Computed values

According to r²SCAN, CaCrLaO₆Ti (space group Cm) has a lowest optical vibration at Γ of 84 cm⁻¹.

According to r²SCAN, Pd₂Si₂Y (space group I4/mmm) has a shear modulus of 60 GPa and a Young's modulus of 157 GPa.

At the r2SCAN+U level, O₉V₄Zn₂ (space group C2/c) shows a volume of 10.3 Å³/atom.

According to r²SCAN, Ga₂MgN₄Sn (space group I4̄2m) has a largest coupling of a longitudinal thickness vibration of 1.1 %, a largest longitudinal piezoelectric strain coefficient of 2.3 pC/N, a largest longitudinal piezoelectric stress coefficient of 0.58 C/m², a largest transverse coefficient e31,f of a clamped film of 0.54 C/m², a largest longitudinal piezoelectric voltage coefficient of 25.5 mV m/N and a largest harvesting figure e31,f²/ε of 3.3 GPa.

At the HSE level, Ag₂HgS₂Se₂Sn (space group C2) shows a theoretical least direct gap of 0.85 eV.

At the PBE0 level, F₈HfLi₂Pb (space group I4̄) shows a static dielectric constant of 10.9.

According to r²SCAN, CaTa2Ru3 (space group P4/mmm) has a formation energy of -0.34 eV/atom.

According to GGA-PBEsol, Ni₂SbY₅ (space group I4/mcm) has a bulk modulus of 69 GPa.

At the r2SCAN with independent particles and HSE06's gap level, Ba₂F₆OTi (space group Cc) (gap: own, wavelength: 589, thickness: 500) shows a spread of the onset of absorption between polarisations of 0.13 eV, an absorption coefficient at 589 nm of 0.00 per μm, a limiting solar efficiency of a film 500 nm thick of 0.0 %, an electronic permittivity by independent particles of 2.67 and a Abbe number of 51.0.

According to r2SCAN+rVV10, Ba3Hf2O7 (space group I4/mmm) has a density of 7.78 g/cm³, an energy above competing phases of -1 meV/atom and a cohesive energy of 6.92 eV/atom.

According to r2SCAN, from the Fermi surface, Ga₃LiMg₃ (space group Cmcm) has a mean plasma frequency of 5.50 eV.

According to r²SCAN, AgNd₃S₇Si (space group P6₃) (remark: 4f moments left out) has a net magnetic moment of 0.00 μB/atom.

At the HSE level, AlAsO₃ (space group R3̄) shows a theoretical band gap of 5.54 eV.

According to HSE, BaTe₂ (space group I4/mcm) (remark: without LO-TO splitting) has a highest zone-center phonon frequency of 185 cm-1.

At the r²SCAN level, Si₂TaTi₂ (space group P4/mbm) shows a net magnetic moment of 0.00 μB/atom.

According to r²SCAN, ordered CdGe₀.₅Si₀.₅P₂ (space group I4̄) has a formation energy of -0.23 eV/atom.

At the r²SCAN level, the (201) surface of Nb6AlSb (space group Pm-3) shows a surface energy of 2.07 J/m2.

At the r²SCAN level, Y6GaSi2 (space group Immm) shows a formation energy of -0.61 eV/atom.

At the r2SCAN+rVV10 level, Ba₂SrTe₇Th (space group Imm2) shows a formation energy of -1.52 eV/atom.

At the r²SCAN level, Hg₂Mg (space group I4/mmm) shows a bulk modulus of 51 GPa.

At the HSE level, BaCu₂S₄Si (space group I222) shows a theoretical least direct gap of 2.28 eV, a theoretical band gap with spin-orbit coupling of 2.28 eV, a density of 3.87 g/cm³ and an energy above competing phases of -6 meV/atom.

At the HSE level, indium beta-alumina (Al₁₁InO₁₇) shows a theoretical least direct gap of 4.80 eV, a theoretical band gap with spin-orbit coupling of 4.72 eV, a density of 3.67 g/cm³ and an energy above competing phases of 29 meV/atom.

According to HSE, GeO₄Sr₂ (space group P3̄m1) has a lattice thermal conductivity along a at 300 K by the Boltzmann equation in HSE06 of 1.39 W/(m K), a lattice thermal conductivity along b at 300 K by the Boltzmann equation in HSE06 of 1.39 W/(m K), a lattice thermal conductivity along c at 300 K by the Boltzmann equation in HSE06 of 3.02 W/(m K), a free path beyond which half of the heat is carried at 300 K by the Boltzmann equation in HSE06 of 4.5 nm, a mean lattice thermal conductivity with one isotope of each element at 300 K by the Boltzmann equation in HSE06 of 1.95 W/(m K) and a share of the heat-carrying phonons' scattering that is by four-phonon collisions at 300 K by the Boltzmann equation in HSE06 of 14.5 %.

According to GGA-PBEsol, Ga₃Te (space group R3̄m) (wavelength: 633, thickness: 10) has a yellowness b* of -1, a chroma C* of 1, a share of sunlight that a flat surface absorbs of 20 %, a transmittance of daylight through a film 10 nm thick of 13 %, a width of the hyperbolic range of photon energy of 0.00 eV and a contrast of the reflectance between polarisations at 633 nm of 1 points.